| Crystal | Symmetry | System | Method | Remark | Result |
|---|---|---|---|---|---|
| orthorhombic Cu3AsSe4 | Fmm2 | - | GGA-PBE | - | average DOS within approximately ±0.4 eV of the Fermi level 0.509 states/eV per atom |
| rhombohedral Zr2Ti2C3N | R3m | Nb substituting for Ti (Nb_Ti) (next to 6 C), with 12.5% niobium | GGA-PBEsol | - | average DOS within approximately ±0.4 eV of the Fermi level 0.240 states/eV per atom |
| orthorhombic Ga4AsBi3 | Amm2 | S substituting for As (S_As), 1 out of 4 | GGA-PBE | - | average DOS within approximately ±0.4 eV of the Fermi level 0.184 states/eV per atom |
| Mo2GaC MAX phase | P63/mmc | W substituting for Mo, 25% W | GGA-PBEsol | - | average DOS within approximately ±0.4 eV of the Fermi level 0.567 states/eV per atom |
| trigonal Ta2TeSe2S | P3m1 | - | r2SCAN meta-GGA | - | average DOS within approximately ±0.4 eV of the Fermi level 0.506 states/eV per atom |
| calcite-type FeBO3 | - | - | r2SCAN meta-GGA | not the ground state; doubtful: two programs disagree under PBEsol | average DOS within approximately ±0.4 eV of the Fermi level 0.037 states/eV per atom |
| trigonal ScVS2Se2 | P3m1 | As substituting for S (As_S) (next to 3 V), 1 out of 8 | rev-vdW-DF2 | - | average DOS within approximately ±0.4 eV of the Fermi level 0.527 states/eV per atom |
| monoclinic SbAs7 | Pm | Si substituting for As (Si_As) (site 7 of 7), 1 out of 28 | DFT-LDA | - | average DOS within approximately ±0.4 eV of the Fermi level 0.175 states/eV per atom |
| hexagonal YGa3 | P63/mmc | - | AM05 | - | average DOS within approximately ±0.4 eV of the Fermi level 0.273 states/eV per atom |
| tetragonal Si2GeC | P-4m2 | - | GFN1-xTB (tight binding) | - | average DOS within approximately ±0.4 eV of the Fermi level 0.113 states/eV per atom; isotropic shear modulus μ (Hill approximation) 65.95 GPa; isotropic Young's modulus in the Voigt–Reuss–Hill (VRH) scheme 168.3 GPa; VRH Poisson's ratio 0.276; aggregate compressional wave velocity VP 7.714 km s⁻¹; vt (polycrystal) 4.289 km s⁻¹ |
| Ga3NAs2 | P3m1 | Se substituting for As (site 1 of 2), 1 in 8 | GGA-PBE | - | average DOS within approximately ±0.4 eV of the Fermi level 0.089 states/eV per atom |
| cubic TaCo2 | Fd-3m | Pt substituting for Co (Pt_Co), 1 out of 16 | GGA-PBEsol | - | average DOS within approximately ±0.4 eV of the Fermi level 1.371 states/eV per atom; spin polarisation of the electronic states near the Fermi level -9.71 %; largest local magnetic moment (spin contribution) 0.292 μB |
| rhombohedral ZrTiCSe | R3m | neutral native Zr interstitial (Zr_i), 28-atom supercell | GGA-PBEsol | - | average DOS within approximately ±0.4 eV of the Fermi level 0.447 states/eV per atom |
| hexagonal ZrN | P63/mmc | - | GGA-PBEsol | - | average DOS within approximately ±0.4 eV of the Fermi level 0.261 states/eV per atom |
| Ga2Al2N3As | P3m1 | neutral Ga-on-Al antisite (4-fold site), 32-atom cell | GGA-PBE | - | average DOS within approximately ±0.4 eV of the Fermi level 0.169 states/eV per atom |
| cubic ordered Sn0.125Ge0.875 | P-43m | neutral Ge monovacancy (V_Ge) (next to 4 Ge), 32-atom supercell | r2SCAN meta-GGA | - | average DOS within approximately ±0.4 eV of the Fermi level 0.207 states/eV per atom |
| monoclinic TaTi2Ge2Si4 | P2 | - | GGA-PBE | - | average DOS within approximately ±0.4 eV of the Fermi level 0.335 states/eV per atom; formation energy referenced to the C222 phases of Ta3Ge2Si4 and Ti3Ge2Si4 -20.51 meV per atom |
| trigonal WSiC2 | P3m1 | neutral C monovacancy (V_C) (next to 1 Si and 3 W), 36-atom supercell | GGA-PBEsol | - | average DOS within approximately ±0.4 eV of the Fermi level 0.290 states/eV per atom |
| monoclinic FeAl2B6 | C2/m | - | GGA-PBEsol | - | average DOS within approximately ±0.4 eV of the Fermi level 0.260 states/eV per atom; spin polarisation of the electronic states near the Fermi level -19.94 %; largest local magnetic moment (spin contribution) 1.984 μB |
| hexagonal SbVS4 | P-6m2 | - | DFT-LDA | - | average DOS within approximately ±0.4 eV of the Fermi level 0.574 states/eV per atom; spin polarisation of the electronic states near the Fermi level -12.20 %; largest local magnetic moment (spin contribution) 0.663 μB |
| hexagonal Sc2SeTe2 | P-6m2 | neutral native Sc interstitial (Sc_i), 35-atom supercell | DFT-LDA | doubtful | average DOS within approximately ±0.4 eV of the Fermi level 0.415 states/eV per atom |
| A15 V3Si | - | Hf substituting for vanadium (Hf_V), 1 out of 24 | r2SCAN meta-GGA | - | average DOS within approximately ±0.4 eV of the Fermi level 1.153 states/eV per atom |
| monoclinic MoW2GeSi5 | Cm | - | GGA-PBEsol | - | average DOS within approximately ±0.4 eV of the Fermi level 0.150 states/eV per atom; formation energy referenced to the Cm phases of W3GeSi5 and Mo3GeSi5 -1.050 meV per atom |
| monoclinic GeSi2C2Sn | Cm | neutral antisite Sn on the Ge sublattice (Sn_Ge), 36-atom supercell | GGA-PBEsol | - | average DOS within approximately ±0.4 eV of the Fermi level 0.130 states/eV per atom |